Computed values

vacant O site with 2 of the surrounding O atoms replaced by 2 N near the SiO2/InGaZnO4 interface (both amorphous, model 2), 0.5 Å deep in a-InGaZnO4, measured from interface 2 by r²SCAN (remark: one site in one model; a metastable level in HSE06; the glass itself may hold the carrier; includes a wider rearrangement of the stack; the same calculation in HSE06 missed its lab check) → defect level (+1/0) above EV of a-InGaZnO4 0.42 eV